Calculated properties

| Formula | Space group | Theory | Remark | Result |
|---|---|---|---|---|
| CaSrSTe | R3m | PET-MAD-S 1.6 (machine-learned potential) | - | elastic constant C44 36.18 GPa; Poisson's ratio (Hill average) 0.242; longitudinal speed of sound in a polycrystal 4.566 km/s; transverse speed of sound in a polycrystal 2.664 km/s; elastic Debye temperature 283.7 K |
| B2 YRh | Pm3̄m | DFT-PBEsol | - | elastic constant C44 40.84 GPa; Poisson's ratio (Hill average) 0.359; longitudinal speed of sound in a polycrystal 4.570 km/s; transverse speed of sound in a polycrystal 2.146 km/s; elastic Debye temperature 267.9 K |
| Na₂LiOCl | P4/mmm | PET-MAD-S 1.6 (machine-learned potential) | - | elastic constant C44 32.01 GPa; Poisson's ratio (Hill average) 0.163; longitudinal speed of sound in a polycrystal 6.424 km/s; transverse speed of sound in a polycrystal 4.077 km/s; elastic Debye temperature 535.2 K |
| MgZnI₂ | P6₃/mmc | DFT-PBEsol | - | elastic constant C44 -1.16 GPa |
| Ba₃Ti₂Se₆ | I4/mmm | DFT-PBEsol | - | elastic constant C44 14.66 GPa; Poisson's ratio (Hill average) 0.301; longitudinal speed of sound in a polycrystal 3.830 km/s; transverse speed of sound in a polycrystal 2.042 km/s; elastic Debye temperature 223.8 K |
| Sc₂SbBi | P6₃/mmc | SevenNet-l3i5 (machine-learned potential) | - | elastic constant C44 38.48 GPa; Poisson's ratio (Hill average) 0.337; longitudinal speed of sound in a polycrystal 3.524 km/s; transverse speed of sound in a polycrystal 1.746 km/s; elastic Debye temperature 195.6 K |
| ScVB₄ | P6/mmm | PET-OMAD-S (machine-learned potential) | - | elastic constant C44 216.4 GPa; Poisson's ratio (Hill average) 0.125; longitudinal speed of sound in a polycrystal 10.62 km/s; transverse speed of sound in a polycrystal 6.953 km/s; elastic Debye temperature 1106 K |
| TaNbSiC₃ | P3m1 | PET-OMat-S (machine-learned potential) | - | elastic constant C44 30.07 GPa; Poisson's ratio (Hill average) 0.357; longitudinal speed of sound in a polycrystal 6.095 km/s; transverse speed of sound in a polycrystal 2.872 km/s; elastic Debye temperature 408.4 K |
| Cd3Zn2S3Se2 | R3m | PET-OMat-S (machine-learned potential) | - | elastic constant C44 17.84 GPa; Poisson's ratio (Hill average) 0.328; longitudinal speed of sound in a polycrystal 4.128 km/s; transverse speed of sound in a polycrystal 2.088 km/s; elastic Debye temperature 238.0 K |
| SrMgCd₅ | I4̄m2 | PET-MAD-S 1.6 (machine-learned potential) | - | elastic constant C44 20.18 GPa; Poisson's ratio (Hill average) 0.306; longitudinal speed of sound in a polycrystal 3.279 km/s; transverse speed of sound in a polycrystal 1.734 km/s; elastic Debye temperature 201.3 K |
| Sr2Ag2SeTeF2 | P4mm | PET-MAD-S 1.6 (machine-learned potential) | - | elastic constant C44 29.64 GPa; Poisson's ratio (Hill average) 0.306; longitudinal speed of sound in a polycrystal 3.784 km/s; transverse speed of sound in a polycrystal 1.999 km/s; elastic Debye temperature 239.1 K |
| Li3AgI4 | I-42m | SevenNet-0 (machine-learned potential) | - | elastic constant C44 5.62 GPa; Poisson's ratio (Hill average) 0.360; longitudinal speed of sound in a polycrystal 2.260 km/s; transverse speed of sound in a polycrystal 1.056 km/s; elastic Debye temperature 109.3 K |
| W₄GaC₂As | P6̄m2 | PET-OMAD-S (machine-learned potential) | doubtful: the cell is unstable against strain in DFT | elastic constant C44 95.45 GPa; Poisson's ratio (Hill average) 0.339; longitudinal speed of sound in a polycrystal 4.735 km/s; transverse speed of sound in a polycrystal 2.335 km/s; elastic Debye temperature 329.7 K |
| AuCuAl2O4 | P-6m2 | PET-MAD-S 1.6 (machine-learned potential) | - | elastic constant C44 42.91 GPa; Poisson's ratio (Hill average) 0.296; longitudinal speed of sound in a polycrystal 6.217 km/s; transverse speed of sound in a polycrystal 3.349 km/s; elastic Debye temperature 507.2 K |
| KRhSSe | R3m | PET-MAD-S 1.6 (machine-learned potential) | - | elastic constant C44 30.07 GPa; Poisson's ratio (Hill average) 0.272; longitudinal speed of sound in a polycrystal 4.663 km/s; transverse speed of sound in a polycrystal 2.610 km/s; elastic Debye temperature 310.9 K |
| GeBiTe₃ | R3̄ | rVV10 | - | elastic constant C44 14.57 GPa; Poisson's ratio (Hill average) 0.280 |
| La₆MoSe₁₂ | R3̄ | PET-OMAD-S (machine-learned potential) | - | elastic constant C44 12.51 GPa; Poisson's ratio (Hill average) 0.325; longitudinal speed of sound in a polycrystal 2.898 km/s; transverse speed of sound in a polycrystal 1.477 km/s; elastic Debye temperature 161.9 K |
| SrCaBiSbO₆ | R3 | SevenNet-0 (machine-learned potential) | - | elastic constant C44 51.46 GPa; highest zone-centre vibration of the computed cell 636.2 cm⁻¹; Poisson's ratio (Hill average) 0.311; longitudinal speed of sound in a polycrystal 5.468 km/s; transverse speed of sound in a polycrystal 2.865 km/s; elastic Debye temperature 387.7 K |
| Al₆GaSb₃As₄ | R3m | SevenNet-l3i5 (machine-learned potential) | - | elastic constant C44 22.03 GPa; Poisson's ratio (Hill average) 0.312; Vickers hardness (empirical estimate) 3.676 GPa; longitudinal speed of sound in a polycrystal 4.713 km/s; transverse speed of sound in a polycrystal 2.464 km/s; elastic Debye temperature 275.2 K |
| Cr3MnGa2 | P4mm | MACE-MPA-0 (machine-learned potential) | - | elastic constant C44 114.7 GPa; Poisson's ratio (Hill average) 0.210; longitudinal speed of sound in a polycrystal 5.864 km/s; transverse speed of sound in a polycrystal 3.554 km/s; elastic Debye temperature 499.1 K |
| InGa₃P₂Sb₂ | R3m | SOGGA | - | elastic constant C44 25.73 GPa; Poisson's ratio (Hill average) 0.278; Vickers hardness (empirical estimate) 4.788 GPa; longitudinal speed of sound in a polycrystal 4.462 km/s; transverse speed of sound in a polycrystal 2.473 km/s; elastic Debye temperature 279.8 K |
| Mg₂HgZn₃Se₆ | P3m1 | SevenNet-l3i5 (machine-learned potential) | - | elastic constant C44 14.49 GPa; Poisson's ratio (Hill average) 0.342; longitudinal speed of sound in a polycrystal 3.789 km/s; transverse speed of sound in a polycrystal 1.859 km/s; elastic Debye temperature 210.0 K |
| AgBiF₄ | I4₁/amd | PET-MAD-S 1.6 (machine-learned potential) | - | elastic constant C44 25.65 GPa; Poisson's ratio (Hill average) 0.360; longitudinal speed of sound in a polycrystal 4.025 km/s; transverse speed of sound in a polycrystal 1.882 km/s; elastic Debye temperature 255.1 K |
| ZnSiSe₃ | R3̄ | SevenNet-l3i5 (machine-learned potential) | - | elastic constant C44 1.55 GPa; Poisson's ratio (Hill average) 0.341 |
| LaRhGa₅ | P4/mmm | PET-OMAD-S (machine-learned potential) | - | elastic constant C44 51.09 GPa; Poisson's ratio (Hill average) 0.262; longitudinal speed of sound in a polycrystal 4.481 km/s; transverse speed of sound in a polycrystal 2.545 km/s; elastic Debye temperature 317.3 K |
| CdHg₃S₃Se | R3m | DFT-PBEsol | - | elastic constant C44 13.47 GPa; Poisson's ratio (Hill average) 0.377; longitudinal speed of sound in a polycrystal 3.328 km/s; transverse speed of sound in a polycrystal 1.478 km/s; elastic Debye temperature 167.6 K |
| TaTiSiC3 | P3m1 | MACE-MPA-0 (machine-learned potential) | - | elastic constant C44 44.52 GPa; Poisson's ratio (Hill average) 0.327; longitudinal speed of sound in a polycrystal 6.071 km/s; transverse speed of sound in a polycrystal 3.079 km/s; elastic Debye temperature 442.3 K |
| TaNiAl | P-6m2 | MACE-MPA-0 (machine-learned potential) | - | elastic constant C44 79.03 GPa; Poisson's ratio (Hill average) 0.330; longitudinal speed of sound in a polycrystal 5.220 km/s; transverse speed of sound in a polycrystal 2.628 km/s; elastic Debye temperature 360.6 K |
| CGe₈Si₃ | P3m1 | PET-OMAD-S (machine-learned potential) | - | elastic constant C44 40.10 GPa; Poisson's ratio (Hill average) 0.262; Vickers hardness (empirical estimate) 6.680 GPa; longitudinal speed of sound in a polycrystal 5.405 km/s; transverse speed of sound in a polycrystal 3.071 km/s; elastic Debye temperature 374.6 K |
| BeCuGe₂As₄ | I4̄2m | PET-OMat-S (machine-learned potential) | - | elastic constant C44 40.80 GPa; Poisson's ratio (Hill average) 0.313; longitudinal speed of sound in a polycrystal 4.512 km/s; transverse speed of sound in a polycrystal 2.354 km/s; elastic Debye temperature 283.7 K |
| Ni₆SiSb | P4/mmm | PET-OMat-S (machine-learned potential) | - | elastic constant C44 95.34 GPa; Poisson's ratio (Hill average) 0.310; longitudinal speed of sound in a polycrystal 5.745 km/s; transverse speed of sound in a polycrystal 3.016 km/s; elastic Debye temperature 441.0 K |
| TaVPt₂Al₂ | P4̄m2 | DFT-PBEsol | - | elastic constant C44 85.15 GPa; Poisson's ratio (Hill average) 0.317; longitudinal speed of sound in a polycrystal 5.039 km/s; transverse speed of sound in a polycrystal 2.607 km/s; elastic Debye temperature 335.2 K |